Computed values

low-density a-InGaZnO4 model with ρ = 5.53 g·cm⁻³, Zn atom (bonded to 4 O; to 5 O without the defect; 2.36 Å from the defect) at an O vacancy (charge +2; the missing O was bonded to 2 Ga and 3 Zn; nearest metals Zn at 2.1 Å, Ga at 2.2 Å, Zn at 2.4 Å, Zn at 2.4 Å and Ga at 2.8 Å) by r²SCAN (remark: not checked against measurements; a learned potential made the glass; includes a lasting rearrangement of the glass; without the cell's charged background, about 0.2 eV higher per unit of positive charge; with the core hole its sign may differ) -> initial-state ΔBE(Zn 1s) vs. the Zn mean in the defect-free film 0.16 eV, Zn 1s BE shift (initial state only, same atom, defective minus pristine) 0.07 eV